Calculated properties

GeSe₂ [P4₁2₁2, #92] by HSEsol => calculated E_g 1.8 eV [experimental value: GeSe2 (amorphous): optical gap = 2.2 eV (optical absorption)]
SnPt₂S₄Se₂ [P3m1, #156], +1.5% biaxial strain in the (0001) plane, other dimensions held by mBEEF => calculated E_g 0.9 eV
FeCo4Zn5 [P4/mmm] by OFR2 => calculated E_g 0.0 eV
K₂MgZrSe₃S [Pm, #6] by SCAN => calculated E_g 1.3 eV
Ta₄Al₂₃ [P6₃/mmc, #194] by HSE06 => calculated E_g 0.0 eV
BaOsGeO6 [P312], +3.6% shear strain between [1-100] and [11-20] by HSE06 => calculated E_g 1.5 eV
ZrS2 [P63mc], +1% biaxial strain in the (0001) plane, other dimensions held by DSH => calculated E_g 2.2 eV [experimental value: unstrained ZrS2 (1T, P-3m1): band gap = 1.68 eV]
WRu₂Co [Pmm2, #25] by LDA => calculated E_g 0.0 eV